Computed values

[rev-vdW-DF2] SnCuO2 [P4mm], isolated sheet, number of layers: 1 (remark: doubtful): cleavage energy = 0.3 J/m²
[PBE+D3(BJ)] As4S3Se3 [Cm], sheet, 2 layers: cleavage energy = 0.5 J/m²